Calculated properties

According to LDA, SiGe in P-6m2 (-1.5% biaxial strain in the (10-10) plane) has an atomic volume of 20.1 Å³ per atom.